Calculated properties

Si4O5N2-on-silicon system with (001) substrate orientation, added B atom (bonded to 1 O at 1.37 Å and 2 N at 1.47 to 1.53 Å; 1.6 Å into the amorphous Si4O5N2 from the interface) at a Si dangling bond (backed by two N and one O) with B in place of the Si (charge 0; 1.6 Å into the amorphous Si4O5N2 from the interface) in a stack / hybrid DFT (HSE06) (remark: one small model of the interface) / q_IAO(B) in the ground state: 0.58 e
h-BN on monolayer WSe2, B atom (bonded to 3 N at 1.44 Å; 5.1 Å into the h-BN from the interface) in a stack / HSE06 on HSE06+D3(BJ) geometries (remark: one small model of the interface) / q_IAO(B) in the ground state: 0.46 e